Computed values

r2SCAN gives Co substituting for Si at the coincidence interface of tetragonal WSi2(110) with Ti-terminated TiN(111) (one solute atom per 0.71 nm², matched at 4:9 surface cells, rotated by 0.2°, TiN strained by 1.2% and 0.4%) (remark: this method missed its lab check; an idealized interface, with no sites tried inside the TiN; may not be fully relaxed; the conductor would break within itself first) a ΔW_sep per solute atom (Rice-Wang), solute on the WSi₂ fracture surface, negative for embrittlement of -0.72 eV and a ΔW_sep/A, solute on the WSi₂ fracture surface of -0.16 J m-2.
r2SCAN+rVV10 gives a bilayer of α-In2Se3-type Al2Se3 (fourfold side down) in AbBcA BaAcB stacking (stacking listed bottom to top, anions in uppercase) (remark: not checked against measurements; rough, as the gap is nearly or fully closed) a VBM with respect to the top-side vacuum level (at 0.24 of the way from Γ to M) of -6.855 eV, a layer 1 character of the valence-band maximum (bottom layer = 1) of 0.00 %, a layer 2 character of the valence-band maximum (bottom layer = 1) of 100 %, a vacuum-aligned CBM at M (top-side vacuum reference) of -6.714 eV, a fraction of the CBM probability density in layer 1 from the bottom of 99 % and a fraction of the CBM probability density in layer 2 from the bottom of 1 %.